Computed values

When the nitrogen–nickel complex (N_Si–Ni_i) in Si (silicon) (total spin moment of 0 μB in the +1 charge state and 1 μB in the 0 charge state, with a metastable structure in the 0 charge state) is calculated with DD-r2SCAN (remark: such values missed their lab check), the vertical photoluminescence energy for electron capture at charge +1 is 0.58 eV, the vertical photoionisation energy for electron release from charge state 0 is 1.05 eV, the vertical PL energy, valence band hole captured by the defect at q = 0 is 0.10 eV and the vertical photoionisation energy for hole release from charge state +1 is 0.57 eV.
When a fluorine interstitial defect (F_i) in alpha-quartz silica (spin magnetic moments of 1 and 0 μB in charge states 0 and -1, respectively) is calculated with r2SCAN meta-GGA (remark: such energies were too low in their lab check), the vertical photoluminescence energy for electron capture at charge 0 is 3.77 eV and the vertical photoionisation energy for hole release from charge state 0 is 2.84 eV.
When tin incorporated on the hafnium sublattice (SnHf) in zircon-type hafnium silicate (spin magnetic moments of 1 and 0 μB in charge states -1 and -2, respectively) is calculated with r2SCAN meta-GGA (remark: one charge is never the lowest (negative U); such energies were too low in their lab check), the vertical photoluminescence energy for electron capture at charge -1 is 0.44 eV, the vertical photoionisation energy for electron release from charge state -2 is 2.86 eV, the vertical PL energy, valence band hole captured by the defect at q = -2 is 3.13 eV and the vertical photoionisation energy for hole release from charge state -1 is 5.56 eV.
We ran HISS on tellurium incorporated on the oxygen sublattice (TeO) in α-alumina (R-3c) (spin magnetic moments of 1 and 0 μB in charge states +1 and 0, respectively) (remark: such values missed their lab check) and found that its vertical photoluminescence energy for electron capture at charge +1 is 3.69 eV, its vertical photoionisation energy for electron release from charge state 0 is 6.58 eV, its vertical PL energy, valence band hole captured by the defect at q = 0 is 2.87 eV and its vertical photoionisation energy for hole release from charge state +1 is 5.76 eV.
We ran HISS on the titanium–nitrogen complex (Ti_Hf–N_i) in monoclinic hafnium oxide (P21/c) (total spin moment of 0 μB in the -1 charge state and 1 μB in the -2 charge state, with a metastable structure in the -2 charge state) (remark: one charge is never the lowest (negative U); the host also self-traps holes; such values missed their lab check) and found that its vertical PL energy, valence band hole captured by the defect at q = -2 is 3.24 eV and its vertical photoionisation energy for hole release from charge state -1 is 5.58 eV.
When ruthenium incorporated on the silicon sublattice (RuSi) in 4H-silicon carbide (at the h site of Si, total magnetic moment 0 μ_B for q = 0 and 1 μ_B for q = -1) is calculated with DD-r2SCAN (remark: such values missed their lab check), the vertical photoluminescence energy for electron capture at charge 0 is 0.35 eV, the vertical photoionisation energy for electron release from charge state -1 is 0.95 eV, the vertical PL energy, valence band hole captured by the defect at q = -1 is 2.55 eV and the vertical photoionisation energy for hole release from charge state 0 is 3.15 eV.
When Bi on La's site in hexagonal La2O3 (P-3m1) (net spin 1 μB at charge -1 and 0 μB at charge -2) is calculated with r2SCAN meta-GGA (remark: one charge is never the lowest (negative U); the same atoms are lower as another defect; the host also self-traps holes; such energies were too low in their lab check), the vertical PL energy, valence band hole captured by the defect at q = -2 is 2.03 eV and the vertical photoionisation energy for hole release from charge state -1 is 4.22 eV.
When titanium incorporated on the zinc sublattice (TiZn) in ZnSe (zinc selenide) (spin magnetic moments of 1 and 2 μB in charge states +1 and 0, respectively) is calculated with r2SCAN meta-GGA (remark: such energies were too low in their lab check), the vertical photoluminescence energy for electron capture at charge +1 is 0.47 eV, the vertical photoionisation energy for electron release from charge state 0 is 1.00 eV, the vertical PL energy, valence band hole captured by the defect at q = 0 is 0.87 eV and the vertical photoionisation energy for hole release from charge state +1 is 1.41 eV.
We ran HISS on a boron-site vacancy (VB) in h-boron nitride (spin magnetic moments of 2 and 1 μB in charge states -1 and -2, respectively) (remark: such values missed their lab check) and found that its vertical photoluminescence energy for electron capture at charge -1 is 0.93 eV, its vertical photoionisation energy for electron release from charge state -2 is 3.25 eV, its vertical PL energy, valence band hole captured by the defect at q = -2 is 3.01 eV and its vertical photoionisation energy for hole release from charge state -1 is 5.33 eV.
When rhodium incorporated on the hafnium sublattice (RhHf) in ordered Hf0.5Zr0.5O2 (Pc) (spin magnetic moments of 0 and 1 μB in charge states -1 and -2, respectively) is calculated with HISS (remark: the host also self-traps holes; such values missed their lab check), the vertical PL energy, valence band hole captured by the defect at q = -2 is 2.53 eV and the vertical photoionisation energy for hole release from charge state -1 is 5.71 eV.
When the zirconium–vacancy complex (ZrGa–VO) in beta-gallium oxide (Ga site: 6-fold O coordination, mean distance 2.00 Å, O site: 3-fold Ga coordination, mean distance 1.87 Å, net moment 1 μB (q = +2) and 0 μB (q = +1), metastable geometry for q = +2) is calculated with HSE06 hybrid DFT (remark: one charge is never the lowest (negative U); the pair isn't bound at some charges; the host also self-traps holes; such energies were too low in their lab check), the vertical PL energy, valence band hole captured by the defect at q = +1 is 0.25 eV and the vertical photoionisation energy for hole release from charge state +2 is 2.99 eV.
We ran HSE06 hybrid DFT on Zn on In's site in bixbyite In2O3 (Ia-3) (on the In site with 6 O neighbours at a mean 2.19 Å, net spin 1 μB at charge 0 and 0 μB at charge -1, in a metastable form at charge 0) (remark: the same atoms are lower as another defect; the host also self-traps holes; such energies were too low in their lab check) and found that its vertical PL energy, valence band hole captured by the defect at q = -1 is 0.23 eV and its vertical photoionisation energy for hole release from charge state 0 is 1.91 eV.
When Sr on La's site in rhombohedral LaAlO3 (R-3c) (net spin 2 μB at charge +1 and 1 μB at charge 0) is calculated with DD-r2SCAN (remark: such values missed their lab check), the vertical photoluminescence energy for electron capture at charge +1 is 4.57 eV and the vertical photoionisation energy for hole release from charge state +1 is 1.67 eV.
When the hafnium–magnesium complex (HfSi–MgSi) in beta-silicon nitride (total spin moment of 1 μB in the +1 charge state and 0 μB in the 0 charge state, with a metastable structure in the 0 charge state) is calculated with DD-r2SCAN (remark: such values missed their lab check), the vertical photoluminescence energy for electron capture at charge +1 is 5.20 eV and the vertical photoionisation energy for hole release from charge state +1 is 1.76 eV.
When P on N's site in wurtzite AlN (P63mc) (net spin 0 μB at charge +2 and 1 μB at charge +1, in a metastable form at charge +2) is calculated with r2SCAN meta-GGA (remark: one charge would lose its carrier to a band; such energies were too low in their lab check), the vertical photoluminescence energy for electron capture at charge +2 is 1.94 eV and the vertical photoionisation energy for hole release from charge state +2 is 2.96 eV.
We ran DD-r2SCAN on magnesium incorporated on the germanium sublattice (MgGe) in alpha-quartz germanium dioxide (P3121) (total spin moment of 4 μB in the +2 charge state and 3 μB in the +1 charge state, with a metastable structure in the +1 charge state) (remark: it has rearranged away from the named sites; the same atoms are lower as another defect; the spin is unsure; such values missed their lab check) and found that its vertical photoluminescence energy for electron capture at charge +2 is 4.25 eV, its vertical photoionisation energy for electron release from charge state +1 is 6.98 eV, its vertical PL energy, valence band hole captured by the defect at q = +1 is 0.85 eV and its vertical photoionisation energy for hole release from charge state +2 is 3.57 eV.
We ran HSE06 hybrid DFT on the boron–iron complex (BGa–FeGa) in GaN (gallium nitride) (spin magnetic moments of 5 and 4 μB in charge states 0 and -1, respectively) (remark: such energies were too low in their lab check) and found that its vertical photoluminescence energy for electron capture at charge 0 is 0.10 eV, its vertical photoionisation energy for electron release from charge state -1 is 1.21 eV, its vertical PL energy, valence band hole captured by the defect at q = -1 is 2.00 eV and its vertical photoionisation energy for hole release from charge state 0 is 3.11 eV.
When the arsenic–phosphorus complex (AsGe–PGe) in Ge (germanium) (total spin moment of 1 μB in the +1 charge state and 0 μB in the 0 charge state, with a metastable structure in the 0 charge state) is calculated with HSE06 hybrid DFT (remark: the pair isn't bound at some charges; such energies were too low in their lab check), the vertical photoluminescence energy for electron capture at charge +1 is 0.22 eV, the vertical photoionisation energy for electron release from charge state 0 is 0.54 eV, the vertical PL energy, valence band hole captured by the defect at q = 0 is 0.25 eV and the vertical photoionisation energy for hole release from charge state +1 is 0.57 eV.
When copper incorporated on the titanium sublattice (CuTi) in tetragonal strontium titanate (I4/mcm) (spin magnetic moments of 0 and 1 μB in charge states +1 and 0, respectively) is calculated with HSE06 hybrid DFT (remark: a lower electronic state was found; depends on the cell's size; may include a distortion of the host itself; such energies were too low in their lab check), the vertical photoluminescence energy for electron capture at charge +1 is 1.34 eV and the vertical photoionisation energy for hole release from charge state +1 is 2.02 eV.
We ran HSE06 hybrid DFT on iridium incorporated on the gallium sublattice (IrGa) in GaP (gallium phosphide) (total spin moment of 0 μB in the 0 charge state and 1 μB in the -1 charge state, with a metastable structure in the -1 charge state) (remark: the spin is unsure; such energies were too low in their lab check) and found that its vertical photoluminescence energy for electron capture at charge 0 is 0.85 eV, its vertical photoionisation energy for electron release from charge state -1 is 1.17 eV, its vertical PL energy, valence band hole captured by the defect at q = -1 is 1.09 eV and its vertical photoionisation energy for hole release from charge state 0 is 1.41 eV.
When a carbon interstitial defect (C_i) in monoclinic zirconia (P21/c) (total spin moment of 1 μB in the -3 charge state and 0 μB in the -4 charge state, with a metastable structure in the -3 charge state) is calculated with HSE06 hybrid DFT (remark: one charge is never the lowest (negative U); the same atoms are lower as another defect; the host also self-traps holes; such energies were too low in their lab check), the vertical PL energy, valence band hole captured by the defect at q = -4 is 2.16 eV and the vertical photoionisation energy for hole release from charge state -3 is 4.79 eV.
When a ruthenium interstitial defect (Ru_i) in GaAs (gallium arsenide) (spin magnetic moments of 0 and 1 μB in charge states +2 and +1, respectively) is calculated with HSE06 hybrid DFT (remark: such energies were too low in their lab check), the vertical photoluminescence energy for electron capture at charge +2 is 0.93 eV, the vertical photoionisation energy for electron release from charge state +1 is 1.31 eV and the vertical photoionisation energy for hole release from charge state +2 is 0.42 eV.